| Crystal | Space group | Theory | Remark | Formation energy from the elements [eV per atom] |
|---|---|---|---|---|
| Heusler HfPd₂Sn | - | PET-OMat-S (machine-learned potential) | - | -0.70 |
| PtCd₂In | P4/mmm | LDA | doubtful: it includes the strain energy of another functional's geometry | -0.15 |